compound & system & method & remark & initial-state O 1s binding-energy shift (relative to its element's mean in the defect-free film) [eV] & initial-state O 1s binding-energy shift (relative to the same atom without the defect) [eV] \\
\hline
amorphous indium gallium oxide with an atomic In:Ga ratio of 1:2 & O atom (bonded to 1 In and 2 Ga; to 1 In and 1 Ga without the defect; 2.64 Å from the defect) at interstitial H (charge -1; as H on metal; nearest metals Ga at 1.5 Å, Ga at 2.5 Å, Ga at 3.0 Å, Ga at 3.1 Å and Ga at 3.3 Å) & r2SCAN meta-GGA & not checked against measurements; a learned potential made the glass; usually not the lowest form at this charge; without the cell's charged background, about 0.2 eV higher per unit of positive charge; with the core hole its sign may differ & -0.31 & 0.17 \\
amorphous multicomponent oxide with In, Ga and Zn cations in a mole ratio of 1:2:1 & O atom (bonded to 1 Ga and 2 Zn; 2.83 Å from the defect) at an O vacancy holding one H (charge +1; as H on metal; the missing O was bonded to 1 In and 2 Ga; nearest metals Ga at 1.6 Å, Ga at 2.8 Å, In at 2.8 Å, In at 2.9 Å and Zn at 3.2 Å) & r2SCAN meta-GGA & not checked against measurements; a learned potential made the glass; without the cell's charged background, about 0.2 eV higher per unit of positive charge; with the core hole its sign may differ & -0.13 & 0.11 \\
amorphous indium gallium oxide with an atomic In:Ga ratio of 3:1 & O atom (bonded to 3 In and 1 Ga; 3.52 Å from the defect) at interstitial H (charge +1; as a hydroxyl; nearest metals In at 2.4 Å, In at 2.4 Å, In at 2.8 Å, In at 2.9 Å and In at 2.9 Å) & r2SCAN meta-GGA & not checked against measurements; a learned potential made the glass; without the cell's charged background, about 0.2 eV higher per unit of positive charge; with the core hole its sign may differ & -0.02 & 0.21 \\
amorphous In-Ga-Zn oxide (In:Ga:Zn = 1:4:1) & O atom (bonded to 2 Ga and 2 Zn; 3.03 Å from the defect) at an O vacancy (charge +2; the missing O was bonded to 2 Ga and 1 Zn; nearest metals Ga at 2.3 Å, Zn at 2.4 Å, Ga at 2.6 Å, Ga at 3.5 Å and Ga at 3.6 Å) & r2SCAN meta-GGA & not checked against measurements; a learned potential made the glass; without the cell's charged background, about 0.2 eV higher per unit of positive charge; with the core hole its sign may differ & 0.33 & 0.12 \\
amorphous In-Zn oxide (In:Zn = 5:1) & O atom (bonded to 4 In; 3.51 Å from the defect) at an O vacancy with one H 3.4 Å away (charge -1; as H on metal; the missing O was bonded to 3 In and 1 Zn; the metals nearest to the vacant site are In at 1.7 Å, In at 2.0 Å, In at 2.4 Å, In at 2.5 Å and Zn at 3.7 Å) & r2SCAN meta-GGA & not checked against measurements; a learned potential made the glass; the structure isn't a minimum in HSE06; it may ionize in a larger cell; metals trap two of the electrons, and in HSE06 such forms are almost never as stable as charge +1; without the cell's charged background, about 0.2 eV higher per unit of positive charge; with the core hole its sign may differ & 0.32 & 0.37 \\
amorphous indium gallium oxide with an atomic In:Ga ratio of 2:1 & O atom (bonded to 3 In; 2.92 Å from the defect) at an O vacancy holding one H (charge +1; as H on metal; the missing O was bonded to 2 In and 1 Ga; nearest metals Ga at 2.0 Å, In at 2.1 Å, In at 2.2 Å, In at 3.4 Å and In at 3.6 Å) & r2SCAN meta-GGA & not checked against measurements; a learned potential made the glass; includes a lasting rearrangement of the glass; without the cell's charged background, about 0.2 eV higher per unit of positive charge; with the core hole its sign may differ & -0.02 & 0.06 \\
amorphous Ga2O3 & O atom (bonded to 3 Ga; 3.37 Å from the defect) at interstitial H (charge -1; as a hydroxyl; nearest metals Ga at 2.5 Å, Ga at 2.6 Å, Ga at 2.9 Å, Ga at 3.2 Å and Ga at 3.2 Å) & r2SCAN meta-GGA & not checked against measurements; a learned potential made the glass; it may ionize in a larger cell; metals trap two of the electrons; without the cell's charged background, about 0.2 eV higher per unit of positive charge; with the core hole its sign may differ & -0.38 & 0.03 \\
amorphous gallium zinc oxide with an atomic Ga:Zn ratio of 5:1 & O atom (bonded to 2 Ga and 1 Zn; 2.48 Å from the defect) at interstitial H (charge -1; as H on metal; nearest metals Ga at 1.6 Å, Ga at 2.1 Å, Ga at 2.5 Å, Ga at 3.0 Å and Ga at 3.7 Å) & r2SCAN meta-GGA & not checked against measurements; a learned potential made the glass; usually not the lowest form at this charge; includes a lasting rearrangement of the glass; without the cell's charged background, about 0.2 eV higher per unit of positive charge; with the core hole its sign may differ & -0.50 & 0.18 \\
amorphous multicomponent oxide with In, Ga and Zn cations in a mole ratio of 2:3:1 & O atom (bonded to 2 In and 1 Ga; 3.81 Å from the defect) at an O vacancy holding one H (charge -1; as H on metal; the missing O was bonded to 1 In and 2 Ga; nearest metals Ga at 1.7 Å, In at 1.8 Å, Ga at 2.1 Å, Ga at 3.0 Å and Ga at 3.5 Å) & r2SCAN meta-GGA & not checked against measurements; a learned potential made the glass; the structure isn't a minimum in HSE06; metals trap two of the electrons, and in HSE06 such forms are almost never as stable as charge +1; includes a lasting rearrangement of the glass; without the cell's charged background, about 0.2 eV higher per unit of positive charge; with the core hole its sign may differ & -0.15 & -0.13 \\
amorphous gallium zinc oxide with an atomic Ga:Zn ratio of 2:1 & O atom (bonded to 2 Ga and 1 Zn; 3.68 Å from the defect) at an O vacancy (charge +2; the missing O was bonded to 2 Ga and 1 Zn; nearest metals Ga at 1.9 Å, Ga at 2.2 Å, Zn at 2.5 Å, Ga at 3.4 Å and Ga at 3.5 Å) & r2SCAN meta-GGA & not checked against measurements; a learned potential made the glass; without the cell's charged background, about 0.2 eV higher per unit of positive charge; with the core hole its sign may differ & -0.63 & -0.43 \\
amorphous indium zinc oxide with an atomic In:Zn ratio of 2:1 & O atom (bonded to 3 In; 3.25 Å from the defect) at an O vacancy (charge +2; the missing O was bonded to 1 In and 3 Zn; nearest metals Zn at 1.8 Å, Zn at 2.0 Å, In at 2.7 Å, Zn at 2.7 Å and In at 3.3 Å) & r2SCAN meta-GGA & not checked against measurements; a learned potential made the glass; without the cell's charged background, about 0.2 eV higher per unit of positive charge; with the core hole its sign may differ & -0.69 & 0.10 \\
amorphous gallium zinc oxide with an atomic Ga:Zn ratio of 1:1 & O atom (bonded to 1 Ga and 3 Zn; 3.19 Å from the defect) at interstitial H (charge +1; as a hydroxyl; nearest metals Zn at 2.4 Å, Zn at 2.5 Å, Zn at 2.5 Å, Ga at 3.0 Å and Zn at 3.0 Å) & r2SCAN meta-GGA & not checked against measurements; a learned potential made the glass; without the cell's charged background, about 0.2 eV higher per unit of positive charge; with the core hole its sign may differ & -0.21 & 0.12 \\
amorphous In-Zn oxide (In:Zn = 1:1) & O atom (bonded to 2 In and 1 Zn; 3.76 Å from the defect) at an O vacancy (charge +2; the missing O was bonded to 2 In and 2 Zn; nearest metals In at 2.1 Å, In at 2.2 Å, Zn at 2.4 Å, Zn at 2.7 Å and Zn at 3.3 Å) & r2SCAN meta-GGA & not checked against measurements; a learned potential made the glass; without the cell's charged background, about 0.2 eV higher per unit of positive charge; with the core hole its sign may differ & -0.25 & 0.10 \\
amorphous multicomponent oxide with In, Ga and Zn cations in a mole ratio of 3:1:2 & O atom (bonded to 1 In and 2 Ga; 3.45 Å from the defect) at interstitial H (charge -1; as a hydroxyl; nearest metals Ga at 2.3 Å, In at 2.6 Å, In at 2.8 Å, In at 2.8 Å and Ga at 3.0 Å) & r2SCAN meta-GGA & not checked against measurements; a learned potential made the glass; it may ionize in a larger cell; metals trap two of the electrons, and in HSE06 such forms are almost never as stable as charge +1; without the cell's charged background, about 0.2 eV higher per unit of positive charge; with the core hole its sign may differ & -0.05 & -0.17 \\
amorphous multicomponent oxide with In, Ga and Zn cations in a mole ratio of 2:1:3 & O atom (bonded to 2 Ga and 2 Zn; 3.48 Å from the defect) at an O vacancy holding one H (charge -1; as H on metal; the missing O was bonded to 1 In, 1 Ga and 1 Zn; nearest metals Zn at 1.7 Å, Ga at 1.7 Å, In at 2.3 Å, In at 2.8 Å and Zn at 3.2 Å) & r2SCAN meta-GGA & not checked against measurements; a learned potential made the glass; it may ionize in a larger cell; metals trap two of the electrons, and in HSE06 such forms are almost never as stable as charge +1; without the cell's charged background, about 0.2 eV higher per unit of positive charge; with the core hole its sign may differ & -0.73 & -0.21 \\
amorphous In-Ga-Zn oxide (In:Ga:Zn = 3:1:1) & O atom (bonded to 2 In and 1 Ga; 3.16 Å from the defect) at an O vacancy holding one H (charge -1; as H on metal; the missing O was bonded to 3 In and 1 Zn; nearest metals In at 2.0 Å, Zn at 2.2 Å, In at 2.3 Å, In at 2.3 Å and Ga at 3.0 Å) & r2SCAN meta-GGA & not checked against measurements; a learned potential made the glass; it may ionize in a larger cell; metals trap two of the electrons, and in HSE06 such forms are almost never as stable as charge +1; includes a lasting rearrangement of the glass; without the cell's charged background, about 0.2 eV higher per unit of positive charge; with the core hole its sign may differ & -0.28 & 0.02 \\
amorphous indium gallium oxide with an atomic In:Ga ratio of 1:5 & O atom (bonded to 3 Ga; to 4 Ga without the defect; 2.21 Å from the defect) at an O vacancy holding one H (charge +1; as H on metal; the missing O was bonded to 3 Ga; nearest metals Ga at 1.9 Å, Ga at 2.2 Å, Ga at 2.5 Å, Ga at 3.4 Å and Ga at 3.4 Å) & r2SCAN meta-GGA & not checked against measurements; a learned potential made the glass; includes a lasting rearrangement of the glass; without the cell's charged background, about 0.2 eV higher per unit of positive charge; with the core hole its sign may differ & 0.86 & 0.60 \\
amorphous indium zinc oxide with an atomic In:Zn ratio of 1:3 & O atom (bonded to 1 In and 4 Zn; 2.77 Å from the defect) at an O vacancy holding one H (charge -1; as H on metal; the missing O was bonded to 1 In and 3 Zn; nearest metals Zn at 1.9 Å, Zn at 2.0 Å, Zn at 2.1 Å, In at 2.2 Å and Zn at 3.1 Å) & r2SCAN meta-GGA & not checked against measurements; a learned potential made the glass; it may ionize in a larger cell; metals trap two of the electrons, and in HSE06 such forms are almost never as stable as charge +1; without the cell's charged background, about 0.2 eV higher per unit of positive charge; with the core hole its sign may differ & -0.19 & -0.05 \\
amorphous multicomponent oxide with In, Ga and Zn cations in a mole ratio of 2:1:1 & O atom (bonded to 1 In, 1 Ga and 2 Zn; 3.26 Å from the defect) at an O vacancy with one H 2.6 Å away (charge -1; as H on metal; the missing O was bonded to 2 In and 2 Zn; the metals nearest to the vacant site are Zn at 1.6 Å, In at 1.9 Å, In at 2.1 Å, Zn at 2.5 Å and Zn at 3.5 Å) & r2SCAN meta-GGA & not checked against measurements; a learned potential made the glass; metals trap two of the electrons, and in HSE06 such forms are almost never as stable as charge +1; without the cell's charged background, about 0.2 eV higher per unit of positive charge; with the core hole its sign may differ & 0.07 & 0.25 \\
a-InGaZnO$_4$ (low density, 5.24 g/cc) & O atom (bonded to 1 Ga and 2 Zn; 3.14 Å from the defect) at an O vacancy (charge +2; the missing O was bonded to 1 In, 1 Ga and 1 Zn; nearest metals Ga at 2.4 Å, In at 2.5 Å, Zn at 2.6 Å, Ga at 2.8 Å and Zn at 3.3 Å) & r2SCAN meta-GGA & not checked against measurements; a learned potential made the glass; without the cell's charged background, about 0.2 eV higher per unit of positive charge; with the core hole its sign may differ & 0.37 & 0.30 \\
amorphous multicomponent oxide with In, Ga and Zn cations in a mole ratio of 2:1:2 & O atom (neighbours Zn at 2.01 Å (which has 4 O), In at 2.07 Å (4 O), In at 2.23 Å (6 O), In at 2.30 Å (6 O); 3.77 Å from the defect) at an O vacancy holding one H (charge -1; as H on metal; the missing O was bonded to 2 In and 1 Ga; nearest metals Ga at 1.6 Å, In at 1.6 Å, In at 2.8 Å, Ga at 3.2 Å and Zn at 3.5 Å) & r2SCAN meta-GGA & not checked against measurements; a learned potential made the glass; it may ionize in a larger cell; metals trap two of the electrons, and in HSE06 such forms are almost never as stable as charge +1; without the cell's charged background, about 0.2 eV higher per unit of positive charge; with the core hole its sign may differ & 0.59 & 0.46 \\
amorphous gallium zinc oxide with an atomic Ga:Zn ratio of 1:2 & O atom (bonded to 2 Ga and 2 Zn; to 2 Ga and 1 Zn without the defect; 3.67 Å from the defect) at interstitial H (charge -1; as H on metal; nearest metals Ga at 1.7 Å, Zn at 1.7 Å, Ga at 2.6 Å, Zn at 2.9 Å and Zn at 3.3 Å) & r2SCAN meta-GGA & not checked against measurements; a learned potential made the glass; usually not the lowest form at this charge; without the cell's charged background, about 0.2 eV higher per unit of positive charge; with the core hole its sign may differ & 0.33 & 0.33 \\
amorphous gallium zinc oxide with an atomic Ga:Zn ratio of 1:5 & O atom (bonded to 1 Ga and 3 Zn; 2.77 Å from the defect) at an O vacancy holding two H (charge +2; as one H on metal and a hydroxyl; the missing O was bonded to 2 Ga and 1 Zn; nearest metals Ga at 1.7 Å, Zn at 2.0 Å, Ga at 2.9 Å, Zn at 3.0 Å and Ga at 3.3 Å) & r2SCAN meta-GGA & not checked against measurements; a learned potential made the glass; without the cell's charged background, about 0.2 eV higher per unit of positive charge; with the core hole its sign may differ & 0.71 & 0.29 \\
amorphous multicomponent oxide with In, Ga and Zn cations in a mole ratio of 10:1:1 & O atom (bonded to 3 In and 1 Zn; 3.98 Å from the defect) at an O vacancy (charge +2; the missing O was bonded to 4 In; nearest metals In at 2.1 Å, In at 2.2 Å, In at 2.5 Å, In at 2.7 Å and In at 3.0 Å) & r2SCAN meta-GGA & not checked against measurements; a learned potential made the glass; includes a lasting rearrangement of the glass; without the cell's charged background, about 0.2 eV higher per unit of positive charge; with the core hole its sign may differ & 0.43 & 0.08 \\
amorphous indium zinc oxide with an atomic In:Zn ratio of 1:2 & O atom (bonded to 4 Zn; to 3 Zn without the defect; 3.98 Å from the defect) at interstitial H (charge -1; as a hydroxyl; nearest metals Zn at 2.4 Å, Zn at 2.5 Å, Zn at 2.5 Å, Zn at 2.5 Å and In at 3.1 Å) & r2SCAN meta-GGA & not checked against measurements; a learned potential made the glass; it may ionize in a larger cell; metals trap two of the electrons, and in HSE06 such forms are almost never as stable as charge +1; includes a lasting rearrangement of the glass; without the cell's charged background, about 0.2 eV higher per unit of positive charge; with the core hole its sign may differ & -0.61 & 0.24 \\
amorphous indium gallium oxide with an atomic In:Ga ratio of 1:1 & O atom (bonded to 2 In and 1 Ga; to 3 In and 1 Ga without the defect; 3.85 Å from the defect) at interstitial H (charge -1; as H on metal; nearest metals Ga at 1.6 Å, In at 2.0 Å, Ga at 2.7 Å, In at 2.7 Å and Ga at 3.3 Å) & r2SCAN meta-GGA & not checked against measurements; a learned potential made the glass; usually not the lowest form at this charge; without the cell's charged background, about 0.2 eV higher per unit of positive charge; with the core hole its sign may differ & -0.51 & -0.14 \\